Computed values

PET-OMat-S (machine-learned potential) run on Zn₆Au₂Ca₃Sr (Pm) finished: volume = 22.4 Å3/atom